Compound	Case	Method	Remark	Result
borosilicate glass with four B to 15 Si (modelled as Si30B8O72)	reaction Si-O + H2O → Si-OH + H-O of one molecule with one Si-O bond, at one 1.62 Å bond picked as typical, with the attacked Si bonded to 4 O, and the leaving O to 2 Si at an angle of 136° to the bond	rev-vdW-DF2 on r²SCAN+rVV10 geometries	not checked against measurements; the glass is a bond-switching model	energy of the pre-reaction complex relative to the gas-phase molecule and the bare glass 0.13 eV
gaseous diethoxy(methyl)silane (SiHMe(OEt)2)	C atom (bonded to 3 H and C; one of 2 alike), free molecule	r²SCAN ΔSCF on r²SCAN+rVV10 geometries	-	C 1s BE (vs. E_vac, one-point calibration to experiment) 290.62 eV; C 1s chemical shift referenced to the carbon atom bonded to 4 H in the free CH4 molecule -0.22 eV; C 1s CLS in the initial-state approximation, relative to C bonded to 4 H in an isolated CH4 molecule 0.29 eV; screening contribution to the C 1s binding energy shift with respect to C bound to 4 H atoms in gaseous CH4 -0.51 eV
Hacac adsorbed on Al/Sc-terminated Al3Sc(111)	Hacac: acetylacetone (enol)	detailed balance with unit sticking on r²SCAN+rVV10//rev-vdW-DF2	the same calculation in rev-vdW-DF2 missed its lab check on binding energies	log10 of the rate constant for desorption in s⁻¹ at 200 °C 0.0; log10 of the rate constant for desorption in s⁻¹ at 300 °C 3.2; log10 of the rate constant for desorption in s⁻¹ at 400 °C 5.4
monoclinic (P21/c) HfO2 with Yb on 12.5% of the cation sites and compensating vacancies on 3.12% of the O sites	stress-free, one quasi-random Hf28Yb4O62 cell	DFT-PBEsol	not checked against measurements	total energy relative to the ferroelectric orthorhombic phase (Pca21) -39.4 meV per formula unit
diamond cubic elemental silicon	sulfur–vacancy pair, net magnetization 0 μB (q = 0), 1 μB (q = -1)	HISS	the spin is unsure; a lower electronic state was found; such values missed their lab check	vertical photoionisation energy for electron release from charge state -1 0.42 eV; vertical emission energy for radiative capture of a hole by the defect in charge state -1 1.00 eV
gas-phase reaction [GaH3]2 → 2 GaH3	-	a collision-limit estimate on r²SCAN-D4//PBE0-D3(BJ)	not checked against measurements	log10 of the upper-bound first-order rate constant (s⁻¹) in the high-pressure limit at 200 °C 3.7; log10 of the upper-bound first-order rate constant (s⁻¹) in the high-pressure limit at 300 °C 5.9; log10 of the upper-bound first-order rate constant (s⁻¹) in the high-pressure limit at 400 °C 7.5
In-Ga-Zn oxide (amorphous, 2:1:1 metal atomic ratio)	Zn atom (bonded to 4 O; to 5 O without the defect; 3.06 Å from the defect) at interstitial H (charge +1; as a hydroxyl; nearest metals Zn at 2.3 Å, Ga at 2.4 Å, Zn at 2.9 Å, Zn at 3.0 Å and In at 3.0 Å)	HSE06 on r²SCAN geometries	such values missed their lab check; a learned potential made the glass; the structure isn't a minimum in HSE06	⁶⁷Zn quadrupole coupling C_Q (eQV_zz/h) -15.1 MHz
O at the (20-21)[1-210] symmetric tilt grain boundary in hcp Ru	one solute atom per 0.72 nm²	DFT-r2SCAN	not checked against measurements; the host has moments that may be an artifact	solute segregation energy at the fracture surface, lowest-energy site of both surfaces, relative to an interstitial site in bulk Ru (negative means attraction to the surface) -4.17 eV
elementary step PH2* → PH* + H* on the Ru/Si-terminated (110) surface of RuSi in the CsCl structure type	-	optB88-vdW//rev-vdW-DF2	not checked against measurements	reaction energy with each species adsorbed separately 0.32 eV
one W atom on free-standing monolayer 1H-MoS2 with two S vacancies, one in each face and as close as they can be, at 6% biaxial tension	-	RPBE on r²SCAN+rVV10 geometries	not checked against measurements	permeation barrier across the sheet, referenced to the landing site 1.33 eV
gas-phase ion-pair formation e⁻ + cyclohexanone → C6H9O⁺ (SMILES O=C1[CH]CCCC1) (rearranged) + H⁻ + e⁻	-	CCSD(T)//ωB97X-D3(BJ)	not checked against measurements	reaction threshold energy from thermochemistry at 0 K 10.70 eV
bare (0001) surface of α-Al2O3	band of the rock of CH3 bonded to Si (mixed with the antisymmetric Si-C stretch of CH3 bonded to Si; the 2nd highest in wavenumber of 3 such; 2 modes per cell) at the reacting site after the step SiMe3(NMe2) → SiMe3* + NMe2*, simulation cell of 1.4 nm²	rev-vdW-DF2	not checked against measurements; the product may have lower forms	IR intensity per cell from the dynamic dipole normal to the surface 0.7 km/mol